DFT results

At the HSE level, Rb2NaInCl4 (rubidium sodium indium chloride) (P2/m) shows a theoretical band gap of 3.83 eV.
At the HSE level, TiMoSi (titanium molybdenum silicide) (P4/nmm) shows a theoretical band gap of 0.00 eV.
At the OFR2 level, LiCuSc2Se4 (I-42m) shows a theoretical band gap of 1.65 eV.
According to HSEsol, chalcopyrite CuGaS2 (I-42d) has a theoretical band gap of 2.24 eV. As measured, CuGaS2 (I-42d) has a band gap of 2.43 eV.
At the GGA-PBEsol level, LiNi2P2 (lithium nickel phosphide) (I4/mmm) shows a theoretical band gap of 0.00 eV.
According to LDA, Zr2MoIn intermetallic (P4/mmm) has a theoretical band gap of 0.00 eV.
At the vdW-DF2 level, Fe (Fm-3m) (remark: doubtful) shows a theoretical band gap of 0.00 eV. In experiments on Fe (phase not stated), the band gap is 0 eV (a metal, no gap).
At the SCAN level, AlIn3SbAs3 (Pm) shows a theoretical band gap of 0.00 eV.